Formula  Space group  Case  Method  Peak power factor with electrons at 300 K for 10 fs [μW/(cm K²)]  Peak power factor with holes at 300 K for 10 fs [μW/(cm K²)]
Tl2CdSnSe4  I-42m  temperature: 300, doping: 20  a relaxation time of 10 fs in r2SCAN with spin-orbit coupling  3.3  3.6
delafossite CuRhO₂  -  temperature: 300, doping: 21  a relaxation time of 10 fs in r2SCAN  20.6  26.2